Simulation summary

Q: What does r2SCAN+rVV10 give for bis(ethylcyclopentadienyl)ruthenium adsorbed on AlN(0001) with θ(NH2) = 0.75 and θ(NH3) = 0.25 per top-layer Al atom (1.00 nm² of surface per supercell) (remark: crowded by its periodic images; the polar slab has an unscreened field)?
A: The minimum H(molecule)–N(surface) distance is 2.46 Å and the Bader net charge of the adsorbate is -0.03 e.

Task: estimate the r2SCAN+rVV10 result for aniline adsorbed on Si(100)-(2×1):NH2,H (one pair per dimer, NH2 confined to one side of the dimer row) (1.18 nm² of surface per supercell).
Answer: minimum H(molecule)–N(surface) distance 2.38 Å